Calculated properties

Task: estimate the B3LYP-D4/C-PCM with no outer waters result for aqueous [La(OH)2(H2O)5]⁺ (distorted pentagonal bipyramidal, singlet).
Answer: shortest distance from La to a coordinated hydroxide oxygen 2.301 Å, longest La–O(hydroxo) distance 2.429 Å, length of the shortest La–OH₂ bond 2.635 Å and d_max(La–OH2) 2.783 Å